Simulation summary

formula & space group & functional & remark & result & measured \\
\hline
thorium tantalum chloride (ThTa$_{6}$Cl$_{18}$) & R$\bar{3}$ & r2SCAN+rVV10 & - & computed direct gap E$_{g}$^dir 1.52 eV; computed band gap in the presence of spin-orbit coupling 1.36 eV & - \\
KLiReBr6 & P-31c & HSE06 & - & computed direct gap E$_{g}$^dir 2.89 eV & - \\
chromium oxide (CrO$_{3}$) & Ama2 & GW (G0W0 from r2SCAN) & - & computed direct gap E$_{g}$^dir 4.08 eV; quasiparticle residue at the top of the valence band 0.69; Z$_{CBM}$ 0.72 & optical gap = 2.0 eV (crystalline) \\
K3Na2TlF6 & C2/m & r2SCAN & - & computed direct gap E$_{g}$^dir 4.27 eV; computed band gap in the presence of spin-orbit coupling 3.99 eV & - \\
antifluorite Li$_{2}$Te & Fm$\bar{3}$m & HSE06 & - & computed direct gap E$_{g}$^dir 3.98 eV; computed band gap in the presence of spin-orbit coupling 2.91 eV; computed E$_{g}$^dir (with SOC) 3.70 eV & - \\
Cu2CoSiS4 & I-42m, No. 121 & HSE06 & - & computed direct gap E$_{g}$^dir 2.29 eV & - \\
strontium titanium fluoride (SrTiF$_{6}$) & R$\bar{3}$ & HSE06 & - & computed direct gap E$_{g}$^dir 7.30 eV; computed band gap in the presence of spin-orbit coupling 7.24 eV & - \\
sodium thallium manganese fluoride (Na$_{2}$TlMnF$_{8}$) & C2/m & HSE06 & - & computed direct gap E$_{g}$^dir 3.70 eV; computed band gap in the presence of spin-orbit coupling 3.70 eV & - \\
C$_{4}$H$_{14}$Cl$_{4}$HgN$_{2}$ & P2$_{1}$/c & HSE06 & - & computed direct gap E$_{g}$^dir 3.46 eV; computed band gap in the presence of spin-orbit coupling 3.34 eV; computed E$_{g}$^dir (with SOC) 3.42 eV & - \\
DyYCu$_{2}$O$_{2}$Se$_{2}$ & P4mm & HSE06 & 4f levels left out & computed direct gap E$_{g}$^dir 2.42 eV & - \\
europium beryllium oxide (Eu$_{3}$BeO$_{5}$) & Pnma & HSE06 & - & computed direct gap E$_{g}$^dir 0.53 eV & - \\
BaAcNpN4 & I4mm & HSE06 & - & computed direct gap E$_{g}$^dir 1.63 eV; computed band gap in the presence of spin-orbit coupling 0.85 eV; computed E$_{g}$^dir (with SOC) 1.15 eV & - \\
ScAs3O9 & Cc & HSE06 & - & computed direct gap E$_{g}$^dir 5.48 eV; computed band gap in the presence of spin-orbit coupling 5.40 eV & - \\
Eu$_{2}$BN$_{2}$I & P2$_{1}$/m & HSE06 & - & computed direct gap E$_{g}$^dir 1.97 eV & - \\
C$_{15}$H$_{14}$N$_{4}$O$_{5}$ & P$\bar{1}$ & r2SCAN+rVV10 & - & computed direct gap E$_{g}$^dir 2.64 eV & - \\
Ba$_{2}$NbSbO$_{6}$ & Pmmn & HSE06 & - & computed direct gap E$_{g}$^dir 3.16 eV; computed band gap in the presence of spin-orbit coupling 3.14 eV; computed E$_{g}$^dir (with SOC) 3.14 eV & - \\
RbRh(PO4)2 & C2/m & HSE06 & - & computed direct gap E$_{g}$^dir 1.09 eV & - \\
silver beryllium chloride (Ag$_{4}$BeCl$_{6}$) & Cc & r2SCAN+rVV10 & - & computed direct gap E$_{g}$^dir 2.28 eV & - \\
InVBr2F & P4/mmm & HSE06 & - & computed direct gap E$_{g}$^dir 1.61 eV & - \\
Ni2CrTi3(PO4)6 & R3 & HSE06 & - & computed direct gap E$_{g}$^dir 1.45 eV & - \\
Cs$_{3}$Te$_{2}$OF$_{10}$ & I4/mmm & HSE06 & - & computed direct gap E$_{g}$^dir 1.22 eV; computed band gap in the presence of spin-orbit coupling 1.11 eV & - \\
CuVS2 & R3m & HSE06 & - & computed direct gap E$_{g}$^dir 1.42 eV & - \\
yttrium manganese iron oxide (YMnFeO$_{5}$) & Pbam & HSE06 & - & computed direct gap E$_{g}$^dir 3.10 eV & - \\
CsScS2 & R-3m & HSE06 & - & computed direct gap E$_{g}$^dir 3.45 eV; computed band gap in the presence of spin-orbit coupling 2.55 eV & - \\